First-principles data

V_S with NH added near the interface between amorphous Al2O3 and monolayer MoS2 (1.5 Å into the monolayer MoS2 from interface 1) was studied in r2SCAN+rVV10 (remark: one site in one model; this method missed its lab check), where its equilibrium N-H bond length, charge state 0 equals 1.018 angstrom, its harmonic ν(N-H) at charge state 0 equals 3462 1/cm, its anharmonic N-H stretch LVM frequency, charge state 0 equals 3306 1/cm, its harmonic ν(N-D) at q = 0 equals 2530 1/cm and its anharmonic stretch wavenumber of the N-D bond, charge 0 equals 2446 1/cm.